Calculated properties

Formula  Symmetry  Case  Functional  Remark  Result
CuK<sub>4</sub>P<sub>2</sub>  R-3m, #166  -  PBEsol  -  calculated band gap 0.00 eV
Co<sub>8</sub>P<sub>8</sub>Se<sub>3</sub>Te<sub>5</sub>  P1, #1  -  HSE06  -  shear modulus (Hill average) 106.5 GPa; Young's modulus (Hill average) 248.7 GPa; energy of mixing from CoPSe and CoPTe in the Pbca structure 20.44 meV/atom; Poisson's ratio (Hill average) 0.167; longitudinal speed of sound in a polycrystal 6.202 km/s; transverse speed of sound in a polycrystal 3.921 km/s
Cs2NpBr6  Fm-3m  (111) surface, 6.3 Å film  PBEsol  doubtful: the run may have ended in a false, metastable or unconverged electronic or spin state  ionization energy 4.92 eV
Cd4ZnSe2Te3  C2  Sb substituting for Te (site 3 of 3), 1 in 9  PET-OMat-S+D3(BJ) (machine-learned potential)  -  substitution energy 1.45 eV
BaBePH  P3m1  (11-20) surface, 13.9 Å film  vdW-DF3-opt1  -  ionization energy 3.85 eV
Mo4MnB2Si  Fmmm  -  PBEsol+DMFT  not the ground state  largest lasting moment of a d shell in the paramagnet 1.901 μB; largest instantaneous moment of a d shell 2.550 μB
Cu<sub>2</sub>MoSe<sub>4</sub>  I-42m, #121  2D form, 2 layers  r2SCAN  -  ionization energy 5.46 eV
Ag<sub>2</sub>Al<sub>2</sub>Ga<sub>4</sub>Mg<sub>3</sub>  P-3m1, #164  -  PBEsol  -  calculated band gap 0.00 eV
InMgNi(100) slab  Pnma, #62  4.3 Å film  LDA  doubtful: it includes the strain energy of another functional's geometry  surface energy 1.31 J/m2
Al<sub>4</sub>B<sub>3</sub>GaN<sub>8</sub>  Cm, #8  neutral N-site vacancy (site 5 of 8), 48-atom cell  HLE17  -  net spin moment of the cell 1.004 μB; largest spin moment on one atom 0.137 μB
Co<sub>8</sub>Fe<sub>3</sub>Pd<sub>2</sub>  C2/m, #12  -  EAM (force field)  -  shear modulus (Hill average) 49.16 GPa; Young's modulus (Hill average) 133.9 GPa; highest zone-centre vibration of the computed cell 274.3 cm⁻¹; Poisson's ratio (Hill average) 0.362; longitudinal speed of sound in a polycrystal 4.989 km/s; transverse speed of sound in a polycrystal 2.322 km/s
CoNi7  Fm-3m  neutral B interstitial, 32-atom cell  PBEsol  -  largest shift of a host atom 0.140 Å
Al<sub>2</sub>B<sub>2</sub>CoMn<sub>2</sub>  Cmmm, #65  Cu-for-Co substitution, 1 in 5  HISS  -  density of states within about 0.4 eV of the Fermi level 0.184 states/eV per atom; spin polarisation near the Fermi level -21.44 %; net spin moment of the cell 13.18 μB; largest spin moment on one atom 1.232 μB
FSeZn  C2, #5  -  HSE06  -  calculated smallest direct gap 2.982 eV
Ni<sub>2</sub>SiZr  -  (10-10)-oriented film, about 10 Å thick (on the ordered crystal's own axes), with Pt for the outermost Ni  optB88-vdW  -  density of states within about 0.2 eV of the Fermi level 0.696 states/eV per atom
AuBr<sub>6</sub>K  P-1, #2  Ba-for-K substitution, 1 in 4  HSE06  doubtful: it includes the strain energy of another functional's geometry  substitution energy -2.13 eV
Al<sub>3</sub>As<sub>6</sub>B<sub>2</sub>Ga  P3m1, #156  Si-for-As substitution (site 3 of 6), 1 in 24  r2SCAN  -  calculated widest gap near the Fermi level 0.234 eV
FeIr<sub>2</sub>Rh  Pmm2, #25  -  MACE-MPA-0 (machine-learned potential)  not the ground state  formation energy -0.03 eV/atom
IrTa  Pmma, #51  -  HSE12s  -  density of states within about 0.4 eV of the Fermi level 0.639 states/eV per atom
Mo<sub>2</sub>Ta<sub>3</sub>  I4/mmm, #139  -  r2SCAN  -  lattice constant a 3.229 Å; lattice constant c 16.21 Å; density 14.44 g/cm³; mean distance to the nearest neighbour 2.766 Å; shortest distance between two atoms 2.758 Å
CsI<sub>6</sub>Ta  C2/c, #15  -  r2SCAN  -  lattice constant a 13.86 Å; lattice constant b 7.277 Å; lattice constant c 14.06 Å
MoV  Pmmn, #59  -  LDA  -  density of states within about 0.2 eV of the Fermi level 0.820 states/eV per atom
Br<sub>5</sub>Li<sub>3</sub>Tl<sub>2</sub>  C2/m, #12  -  HISS  -  calculated smallest direct gap 4.589 eV; hole mass (harmonic mean over directions) 0.640 m_e
MnFe3CoNi  P4mm  -  PBEsol  doubtful  bulk modulus 202 GPa
Al<sub>3</sub>Fe<sub>2</sub>Mn  P4/mmm, #123  -  N12  -  net magnetic moment 0.47 μB/atom
AuCu<sub>2</sub>Zn(100) slab  I-4m2, #119  7.5 Å film  r2SCAN  -  surface energy 1.41 J/m2
Co<sub>8</sub>N  Fm-3m, #225  -  PBEsol  without LO-TO splitting  highest zone-center phonon frequency 608 cm-1
infinite-layer CuO<sub>2</sub>Sr  -  Ag-for-Cu substitution, 1 in 8  HSE06  -  density of states within about 0.4 eV of the Fermi level 0.136 states/eV per atom
NSc<sub>6</sub>Sn<sub>2</sub>(111) slab  Fm-3m, #225  5.1 Å film  HSE06  -  density of states within about 0.2 eV of the Fermi level 0.757 states/eV per atom
Ag<sub>4</sub>Cu<sub>5</sub>  P3m1, #156  Au-for-Ag substitution (site 3 of 4), 25% Au  PBEsol  -  density of states within about 0.4 eV of the Fermi level 0.291 states/eV per atom
PdRb<sub>2</sub>Se<sub>2</sub>  Immm, #71  -  r2SCAN  -  volume 29.6 Å³/atom
Mo<sub>3</sub>S<sub>5</sub>Se<sub>3</sub>V  P3m1, #156  neutral Se-site vacancy (site 2 of 3), 36-atom cell  r2SCAN+D3(BJ)  -  density of states within about 0.4 eV of the Fermi level 0.137 states/eV per atom; spin polarisation near the Fermi level -34.65 %; net spin moment of the cell 2.885 μB; largest spin moment on one atom 0.959 μB